First-principles data

r²SCAN-D4//ωB97X-D3(BJ) predicts that the gas-phase EI fragmentation WOS + e⁻ → [WO]⁺ + S + 2e⁻ (remark: not checked against measurements; a ground state's spin is unsure) has a thermochemical threshold at 0 K of 12.99 eV.

r²SCAN-D4//ωB97X-D3(BJ) gives the gas-phase reaction e + Si(CF3)4 → CF3⁺ + Si(CF3)3 + 2e (remark: not checked against measurements) a thermochemical threshold at 0 K of 12.37 eV.

transition-state theory on rev-vdW-DF2//r²SCAN+rVV10 predicts that MoCl5 adsorbed on a full inhibitor layer of trichloro(propyl)silane (bound by Si(nPr)Cl3 → SiC3H7Cl2* + Cl*; 1.7 per nm²), less one molecule per cell, on bare (100) face of TiN (1.78 nm² cell) (remark: not checked against measurements; its electronic state is in doubt; with estimated vibrations) has a molecular desorption activation energy from the local Arrhenius slope at 400 °C of 4.95 eV, a log10(k_des/s⁻¹) for molecular desorption at 250 °C of -28.5, a log10(k_des/s⁻¹) for molecular desorption at 400 °C of -17.8 and a log10(k_des/s⁻¹) for molecular desorption at 550 °C of -11.1.

HSE06-D3(BJ)//r²SCAN+rVV10 gives the etch step (*O)SiF3 + HCl(g) + H2O(g) → *OH + H2O(g) + SiClF3(g) (HCl breaking the last Si-O back bond, with H2O as the proton's relay; once the site has reacted with 1 HF) on α-quartz SiO2(0001) with 9.7 geminal silanols per nm² (1.44 nm² cell) a theoretical pre-reaction bandgap of the thin slab with surface states of 7.45 eV, a HOMO level of the slab before the etch step (E_vac = 0) of -9.12 eV, an E_LUMO − E_vac of the slab before reaction of -1.67 eV, a theoretical band gap Eg of the thin slab after reaction (surface states included, any gas-phase product removed) of 7.34 eV, a vacuum-referenced energy of the slab's highest occupied state after reaction and desorption of any volatile product of -8.86 eV and a slab LUMO energy vs. vacuum after reaction, with any gas-phase product removed of -1.52 eV.